Formula; System; Theory; Remark; Transition-state energy (relative to the separated reactants) [eV]; Activation barrier (from the adsorbed state) [eV]; Shift of the transition-state energy by the inhibitor (inhibited less uninhibited surface, each at its best site) [eV]
OH-terminated amorphous HfO2 (6.7 OH nm⁻²); "reaction O-H* + Hf(NMe2)4 → O-Hf(NMe2)3* + HNMe2 (Hf(NMe2)4 = tetrakis(dimethylamido)hafnium) at a full inhibitor layer of 1-octanethiol (bound by OctSH + OH* → C8H17S* + H2O; 4.2 per nm²), cell footprint 1.19 nm²"; rev-vdW-DF2//r²SCAN+rVV10; "not checked against measurements; from a constrained structure, not a true saddle; one patch of a glass that a learned potential made"; 4.79; 5.37; 6.46